{"formula": "D019 SnNi3", "case": "(10-10) facet, thickness t = 13.6 Å", "xc": "WC", "remark": "doubtful: it includes the strain energy of another functional's geometry", "surface formation energy [J m-2]": 1.7}
{"formula": "Li2ZnSi (lithium zinc silicide)", "sg": "P63/mmc, hexagonal", "case": "(0001) facet, thickness t = 16.3 Å", "xc": "HSE06 hybrid DFT", "remark": "doubtful: it includes the strain energy of another functional's geometry", "surface formation energy [J m-2]": 0.4}